Simulation summary

an SnS-type monolayer of SiGeSeTe (Si and Te above, Ge and Se below), relaxed from a polar start
functional: DFT (PBEsol)
remark: not checked against measurements; another form is lower than the polar one
in-plane lattice constant along armchair: 4.112 Å
unit-cell length along the zig-zag direction: 4.004 Å
out-of-plane distance Δz between the two surface atomic planes: 2.77 Å
polar metal displacement (armchair direction): 0.235 Å
in-plane P_2D: 327 pC/m
voltage of the top-side vacuum with respect to the bottom-side vacuum: -0.115 V

SnS-type SnSiSeTe monolayer in which Si and Se sit on the upper side and Sn and Te on the lower side, relaxed from a polar start
functional: DFT (LDA)
remark: not checked against measurements; another form is lower than the polar one
in-plane lattice constant along armchair: 4.554 Å
unit-cell length along the zig-zag direction: 4.057 Å
out-of-plane distance Δz between the two surface atomic planes: 2.71 Å
polar metal displacement (armchair direction): 0.421 Å
voltage of the top-side vacuum with respect to the bottom-side vacuum: -0.625 V